Calculated properties

Within r2SCAN + spin-orbit coupling, Sc2Ba3Ge4O14 (space group C2) is found to have a SOC-induced valence-band spin splitting of 2 meV and a spin-orbit-induced spin splitting in the conduction band of 0.00 meV.